In3Lu6PN2 [C2/m, No. 12] by PET-OMat-S (machine-learned potential) => lowest q = 0 optical phonon frequency ν_opt (minus sign if imaginary) 61.48 1/cm
AlPS4 [I222] by rev-vdW-DF2 => lowest q = 0 optical phonon frequency ν_opt (minus sign if imaginary) 78.07 1/cm, direction-averaged lattice contribution to the thermal conductivity at 300 K 7.397 W/m·K, mean κ_lat of the monoisotopic crystal at T = 300 K 7.468 W/m·K